scalar-relativistic Hartree-Fock gives the isolated neutral Ge–W diatomic system (lowest state found, E(AB) − E(A) − E(B)) (remark: not checked against measurements; lacks spin-orbit coupling, which matters here) a V(r = 1.6 Å) of 13.78 eV, a V(r = 1.8 Å) of 5.509 eV, a V(r = 2 Å) of 1.851 eV and a V(r = 2.2 Å) of 0.294 eV.
scalar-relativistic LDA predicts that the Cu + Cu system (two neutral atoms in free space) (lowest state found, E(AB) − E(A) − E(B)) (remark: not checked against measurements) has a V(r = 0.6 Å) of 684.8 eV, a V(r = 0.7 Å) of 405.4 eV, a V(r = 0.8 Å) of 242.3 eV, a V(r = 0.9 Å) of 143.9 eV, a V(r = 1 Å) of 86.73 eV and a V(r = 1.1 Å) of 52.16 eV.
scalar-relativistic LDA gives the isolated neutral Li–Sb diatomic system (lowest state found, E(AB) − E(A) − E(B)) (remark: not checked against measurements) a V(r = 0.8 Å) of 81.20 eV, a V(r = 0.9 Å) of 51.16 eV, a V(r = 1 Å) of 32.99 eV, a V(r = 1.1 Å) of 21.80 eV, a V(r = 1.2 Å) of 14.71 eV and a V(r = 1.3 Å) of 10.07 eV.
scalar-relativistic LDA predicts that the isolated neutral Cd–Os diatomic system (lowest state found, E(AB) − E(A) − E(B)) (remark: not checked against measurements; lacks spin-orbit coupling, which matters here) has a V(r = 1.8 Å) of 7.571 eV, a V(r = 2 Å) of 2.103 eV, a V(r = 2.2 Å) of -0.025 eV, a V(r = 2.4 Å) of -0.774 eV and a V(r = 2.6 Å) of -0.957 eV.
scalar-relativistic PBE0 predicts that the isolated neutral Rb–Bi diatomic system (lowest state found, E(AB) − E(A) − E(B)) (remark: not checked against measurements; lacks spin-orbit coupling, which matters here) has a V(r = 3 Å) of -0.694 eV.
scalar-relativistic r²SCAN predicts that the isolated neutral Ar–Bi diatomic system (lowest state found, E(AB) − E(A) − E(B)) (remark: not checked against measurements; lacks spin-orbit coupling, which matters here) has a V(r = 1 Å) of 193.6 eV, a V(r = 1.1 Å) of 132.3 eV, a V(r = 1.2 Å) of 91.51 eV, a V(r = 1.3 Å) of 63.65 eV, a V(r = 1.4 Å) of 44.35 eV and a V(r = 1.5 Å) of 30.96 eV.
scalar-relativistic CCSD(T) predicts that the isolated neutral Ca–Mn diatomic system (lowest state found, E(AB) − E(A) − E(B)) (remark: not checked against measurements) has a V(r = 0.25 Å) of 5921.9 eV, a V(r = 0.3 Å) of 3843.8 eV, a V(r = 0.35 Å) of 2575.2 eV, a V(r = 0.4 Å) of 1791.9 eV, a V(r = 0.45 Å) of 1295.3 eV and a V(r = 0.5 Å) of 967.0 eV.
scalar-relativistic PBE0 predicts that an isolated pair of neutral Ru and Ir atoms (lowest electronic state found, relative to the separate atoms) (remark: not checked against measurements) has a V(r = 0.4 Å) of 7669.4 eV, a V(r = 0.45 Å) of 5319.1 eV, a V(r = 0.5 Å) of 3768.0 eV, a V(r = 0.6 Å) of 2039.7 eV, a V(r = 0.7 Å) of 1171.3 eV and a V(r = 0.8 Å) of 681.9 eV.
scalar-relativistic ωB97M-V predicts that the isolated neutral Ru–Tl diatomic system (lowest state found, E(AB) − E(A) − E(B)) (remark: not checked against measurements; lacks spin-orbit coupling, which matters here) has a V(r = 1.1 Å) of 186.5 eV, a V(r = 1.2 Å) of 122.3 eV, a V(r = 1.3 Å) of 80.54 eV, a V(r = 1.4 Å) of 53.04 eV, a V(r = 1.5 Å) of 34.76 eV and a V(r = 1.6 Å) of 22.51 eV.
scalar-relativistic PBE0 predicts that the isolated neutral Ar–Os diatomic system (lowest state found, E(AB) − E(A) − E(B)) (remark: not checked against measurements; lacks spin-orbit coupling, which matters here) has a V(r = 2.8 Å) of 0.242 eV, a V(r = 3 Å) of 0.148 eV and a V(r = 3.25 Å) of 0.076 eV.
scalar-relativistic CCSD(T) predicts that the isolated neutral Mo–In diatomic system (lowest state found, E(AB) − E(A) − E(B)) (remark: not checked against measurements) has a V(r = 0.9 Å) of 358.6 eV, a V(r = 1 Å) of 228.5 eV, a V(r = 1.1 Å) of 150.4 eV, a V(r = 1.2 Å) of 101.0 eV, a V(r = 1.3 Å) of 68.47 eV and a V(r = 1.4 Å) of 46.14 eV.
scalar-relativistic MP2 gives an isolated pair of neutral Ar and Ge atoms (lowest electronic state found, relative to the separate atoms) (remark: not checked against measurements) a V(r = 2.6 Å) of 0.123 eV and a V(r = 2.8 Å) of 0.009 eV.
scalar-relativistic r²SCAN predicts that the isolated neutral Ne–Kr diatomic system (lowest state found, E(AB) − E(A) − E(B)) (remark: this method missed its lab check on noble gases' repulsion below 80 eV) has a V(r = 0.15 Å) of 11869.6 eV, a V(r = 0.2 Å) of 6944.6 eV, a V(r = 0.25 Å) of 4402.9 eV, a V(r = 0.3 Å) of 2894.4 eV, a V(r = 0.35 Å) of 1971.2 eV and a V(r = 0.4 Å) of 1388.4 eV.
scalar-relativistic PBE0 gives the isolated neutral Ga–Nb diatomic system (lowest state found, E(AB) − E(A) − E(B)) (remark: not checked against measurements) a V(r = 1.3 Å) of 38.72 eV, a V(r = 1.4 Å) of 25.34 eV, a V(r = 1.5 Å) of 16.51 eV, a V(r = 1.6 Å) of 10.41 eV, a V(r = 1.8 Å) of 3.716 eV and a V(r = 2 Å) of 0.464 eV.
scalar-relativistic Hartree-Fock gives the isolated neutral Se–Te diatomic system (lowest state found, E(AB) − E(A) − E(B)) (remark: not checked against measurements) a V(r = 1.3 Å) of 62.35 eV, a V(r = 1.4 Å) of 41.71 eV, a V(r = 1.5 Å) of 27.34 eV, a V(r = 1.6 Å) of 17.34 eV, a V(r = 1.8 Å) of 5.816 eV and a V(r = 2 Å) of 0.820 eV.
scalar-relativistic CCSD(T) predicts that the isolated neutral He–Zr diatomic system (lowest state found, E(AB) − E(A) − E(B)) (remark: not checked against measurements) has a V(r = 1.3 Å) of 5.897 eV, a V(r = 1.4 Å) of 3.803 eV, a V(r = 1.5 Å) of 2.463 eV, a V(r = 1.6 Å) of 1.626 eV, a V(r = 1.8 Å) of 0.810 eV and a V(r = 2 Å) of 0.524 eV.